formula & symmetry & theory & average distance from the W site to its first coordination shell [Å] \\
\hline
Ca3MgW4O16 & C2 & r²SCAN & 1.885 \\